Simulation summary

SiO2/Si(110), Si dangling bond (backed by three Si, a centre of the Pb family) near the interface, 0.7 Å into the Si from interface 2, total charge 0, reaction: Si• + HF → Si-F + H by HISS (remark: one path at one site in one model; the released atom ends up bonded, not free; an end point may not be fully relaxed; the path dips below its start; not checked against measurements) => reaction energy (final less initial state) -0.24 eV